First-principles data

Formula, Space group, System, Method, Remark, Result, observed
Ag2Ta3, -, "(110) slab, roughly 7 Å in thickness, outermost Ag sites occupied by Cu", DFT (r2SCAN), -, WF 4.5 eV, -
Co2RhMgC, "P4/mmm, #123", "neutral Mg-on-Rh antisite (Mg(Rh)), 30-site supercell, all Δμ = 0 relative to the elemental phases", hybrid DFT (HSE06), doubtful: it includes the strain energy of another functional's geometry, defect formation enthalpy ΔH_f 1.6 eV, -
MoW3N4, "Pmn21, #31", "neutral Mo vacancy defect (Vac(Mo)), supercell of 32 atoms", hybrid DFT (HSE06), -, mean density of states in a window of roughly ±0.4 eV centred on E_F 0.367 states/eV per atom, -
Al3Ni3Co, "Imm2, #44", -, MACE-MPA-0 (machine-learned potential), without LO-TO splitting, highest optical phonon frequency at Γ 347 cm-1, -
VAuAg2S4, "I-42m, #121", "(100) facet, t_film = 8.3 Å", MACE-MPA-0 (machine-learned potential), -, γ_surf 0.1 J/m2, -
Mn4Pd3Ni, Fmmm, -, DFT (PBEsol), -, length of lattice vector a 5.751 Å; b 5.757 Å; lattice constant c 13.33 Å; mass density 8.996 g cm⁻³; ⟨d_NN⟩ 2.611 Å; mean Mn–neighbor distance (12 nearest neighbors) 2.712 Å, -
stannite ZnCu2SiTe4, -, "Cr incorporated on the Zn sublattice (Cr(Zn)), 1 of 4 replaced", hybrid DFT (HSE06), "doubtful: the run may have ended in a false, metastable or unconverged electronic or spin state", theoretical largest E_g near the Fermi energy 0.561 eV; theoretical HOMO-LUMO gap 0.000 eV, "undoped ZnCu2SiTe4 (tetragonal, I-42m): band gap = 1.47 eV"
Sn2Cu4Hf4Si2AsP3, "Fmm2, #42", -, SevenNet-0 (machine-learned potential), -, ΔH_f -0.5 eV per atom, -
SiAsS, P-1, "sheet, 4 layers", HSE03, doubtful: the cell may not be fully relaxed, electron affinity (EA) 3.7 eV, -
Ga2PtRhTi2, "P-6m2, #187", "Nb incorporated on the Ti sublattice (Nb(Ti)), doped with 25% niobium", LDA+SOC, -, mean density of states in a window of roughly ±0.4 eV centred on E_F 0.589 states/eV per atom, -
ZnCdI4, "P-4m2, #115", -, HSE06+D3(BJ), -, theoretical largest E_g near the Fermi energy 3.271 eV; theoretical HOMO-LUMO gap 3.271 eV, -
Zn2Ag2Ba, "I4/mmm, #139", "(100) facet, t_film = 9.4 Å", DFT (r2SCAN), -, γ_surf 0.7 J/m2, -